Calculated properties

ilmenite-type LiNbO3 (R-3), Li on Nb's site
functional: r²SCAN with HSE06 band edges
remark: further charges may be stable
transition level ε(+1/0) measured from the VBM: 2.10 eV
transition level ε(+1/0) measured down from the CBM: 3.39 eV
transition level ε(0/-4) measured from the VBM: 2.22 eV
transition level ε(0/-4) measured down from the CBM: 3.28 eV

(100)-oriented tetragonal AgAuTa surface (P4/nmm), outermost layer AgAuTa, subsurface AgAuTa
functional: r2SCAN
outward displacement of the outermost Ta atoms relative to the slab centre: -0.26 Å
outward displacement of the outermost Ag atoms relative to the slab centre: -0.07 Å
outward displacement of the outermost Au atoms relative to the slab centre: 0.06 Å

rhombohedral Cd3Cl8Hg (R-3m), Hg-site vacancy
functional: r²SCAN+rVV10 with HSE06 band edges
remark: further charges may be stable
number of unpaired electrons in the +1 charge state: 1
number of unpaired electrons in the 0 charge state: 0.00
number of unpaired electrons in the -2 charge state: 0.00

Ba4TiN4 (P-1), S on N's site, site 2i at 0.08 0.64 0.14
functional: DD-RSH-CAM
transition level ε(+1/0) measured from the VBM: 1.40 eV
transition level ε(+1/0) measured down from the CBM: 0.51 eV

MgZn2N2 (P-3m1), Zn vacancy, in equilibrium with the phases into which the crystal would decompose
functional: r²SCAN with HSE06 band edges
defect formation energy at mid-gap: 1.42 eV

(110)-oriented elpasolite Cs2F6InNa surface, outermost layer 2 F, subsurface Cs2NaInF2, from the bulk band edges
functional: HSE06
electron affinity: 1.99 eV

(001)-oriented tetragonal As3Ca2Rh4Sc surface (P-4m2), outermost layer half a plane of Rh, subsurface ScAs
functional: r2SCAN
WF: 3.56 eV

Gd3ScO (Pm-3m), (110) surface, ending in half a plane of Gd over GdScO
functional: r2SCAN
half the trace of the surface stress tensor (tensile positive): 0.4 N/m